Q: What does HSE06 give for Cu on Si's site in diamond cubic Si (Fd-3m) (charge -2, spin 1/2, about Cs symmetry, nucleus: Si with 4 Si at 2.36 to 2.37 Å, 5.72 Å from the atom with the most spin, mean of 2 alike) (remark: the isotropic part lacks core polarization)?
A: The principal ²⁹Si hyperfine value (smallest in size) is -24.7 MHz, the principal ²⁹Si hyperfine value (middle in size) is -25.9 MHz and the principal ²⁹Si hyperfine value (largest in size) is -38.2 MHz.

Q: What does HSE06 give for V_C in 4H-silicon carbide (4H polytype, charge -1, spin 1/2, on the quasi-cubic site of C, about Cs symmetry, nucleus: Si with 4 C at 1.88 to 1.90 Å, 3.11 Å from the atom with the most spin, mean of 2 alike) (remark: the isotropic part lacks core polarization)?
A: The principal ²⁹Si hyperfine value (smallest in size) is -23.2 MHz, the principal ²⁹Si hyperfine value (middle in size) is -24.1 MHz and the principal ²⁹Si hyperfine value (largest in size) is -30.9 MHz.